Calculated properties

Task: estimate the rev-vdW-DF2 with HSE06 band edges result for a Si interstitial in InAlP2 in No. 115 (chemical potentials referenced to the elemental phases) (remark: a lower state may be missing; not checked against measurements).
Answer: midgap formation energy 3.50 eV and favored charge state for the Fermi level at the gap center 2 e

Task: estimate the r2SCAN+rVV10 with HSE06 band edges result for a Br-for-Te substitution in rhombohedral Bi2Te3 (site 3a, first shell 6 × Bi at 3.27 Å on average, μi = μi(elemental)) (remark: not checked against measurements).
Answer: midgap formation energy -0.69 eV and favored charge state for the Fermi level at the gap center 1 e

Q: What does rev-vdW-DF2 with HSE06 band edges give for a vanadium-for-Pb substitution in antiferroelectric PbZrO3 (site 4h, CN = 8 (O), ⟨d⟩ = 2.73 Å, elemental chemical-potential references) (remark: not checked against measurements)?
A: The midgap formation energy is -0.99 eV and the favored charge state for the Fermi level at the gap center is 2 e.

Q: What does HSE give for an As-for-Se substitution in Ge4SeS3 in No. 2 (ordered compound, μi set to the pure elements) (remark: not checked against measurements)?
A: The midgap formation energy is 0.93 eV, the favored charge state for the Fermi level at the gap center is -1 e, the formation energy E_f of the defect with charge 0 for a Fermi level at the top of the valence band is 1.44 eV and the formation energy E_f of the defect with charge -1 for a Fermi level at the top of the valence band is 1.75 eV.